* SrGeIrO6 (space group P-31c, No. 163): r²SCAN magnetization M 0.00 Bohr magnetons per atom
* BaB2O4 (space group R-3c), at 300 K: r²SCAN 100 × τ_4ph⁻¹/τ_total⁻¹ for heat-carrying modes 9, 100 × κC/(κP + κC) 15